DFT results

| formula | space group | case | method | remark | result |
|---|---|---|---|---|---|
| monoclinic Pd$_{2}$SeS$_{3}$ | P2$_{1}$, no. 4 | (100) slab, 17.3 Å slab | HSE06 | - | conduction band minimum below the vacuum level 4.29 eV |
| triclinic Zr$_{2}$Hf$_{3}$S$_{6}$Te$_{4}$ | P1, no. 1 | Te$_{\mathrm{S}}^{0}$ defect (site 6 of 6), 30-site supercell | optB88-vdW | - | density of states within about 0.4 eV of the Fermi energy 0.213 states/eV per atom |
| Fe5Co4Pd | P4/m | (110) surface, 9.0 Å film | HSE06 | doubtful: it includes the strain energy of another functional's geometry | surface energy γ 2.63 J/m² |
| hexagonal InNi$_{3}$ | - | Mo$_{\mathrm{In}}$ defect, 1 out of 6 | HSE06 | - | density of states within about 0.4 eV of the Fermi energy 0.359 states/eV per atom; spin polarization P close to the Fermi level -3.16 %; total spin moment per cell 4.748 Bohr magnetons; maximum atom-resolved spin moment 0.771 Bohr magnetons |
| monoclinic cadmium mercury zinc sulfide Cd$_{2}$HgZn$_{2}$S$_{5}$ | Cm, no. 8 | - | r2SCAN | - | electron effective mass m* 0.15 m_0 |
| rhombohedral niobium nitride Nb$_{3}$N$_{2}$ | R$\bar{3}$c, no. 167 | H$_{\mathrm{i}}^{0}$ defect, 40-site supercell | r2SCAN+rVV10 | - | density of states within about 0.4 eV of the Fermi energy 0.440 states/eV per atom |
| orthorhombic MgZnLa$_{2}$Sn$_{2}$ intermetallic | Immm, no. 71 | - | PET-OMat-S (machine-learned potential) | - | Debye temperature from elastic wave velocities 245.0 K |
| tetragonal Ga$_{2}$GeSe | I$\bar{4}$2d, no. 122 | (110) slab, 8.1 Å slab | HISS | - | conduction band minimum below the vacuum level 3.74 eV |
| orthorhombic barium gold silicide Ba$_{2}$Au$_{3}$Si | Pmm2, no. 25 | - | PBEsol | - | density of states within about 0.4 eV of the Fermi energy 0.560 states/eV per atom |
| triclinic CuLi$_{6}$B$_{4}$O$_{10}$ | P1, no. 1 | V$_{\mathrm{O}}^{0}$ defect (site 8 of 10), 42-site supercell | PBEsol | - | calculated max. energy gap near E$_{F}$ 2.153 eV; calculated electronic gap between occupied and empty levels 0.685 eV |
| monoclinic Sn$_{2}$Mg$_{2}$GeO$_{8}$ | C2/m, no. 12 | (100) slab, 5.0 Å slab | LDA | doubtful: it includes the strain energy of another functional's geometry | surface energy γ 0.84 J/m² |
| Cu2GeS3 | Imm2 | As substituting for S (next to 3 Cu and 1 Ge), 1 in 15 | LDA | - | density of states within about 0.4 eV of the Fermi energy 0.214 states/eV per atom |